Simulation summary

Task: estimate the G0W0 with the Bethe-Salpeter equation (from r2SCAN) result for rhombohedral Mg3O6Te (space group #148).
Answer: energy of the lowest direct exciton by G0W0 and the Bethe-Salpeter equation 5.75 eV and theoretical binding energy of the exciton that the optical gap counts 0.93 eV